Simulation summary

1. YbCuAl2 (R-3m, #166): r²SCAN ΔE_f -0.43 eV atom⁻¹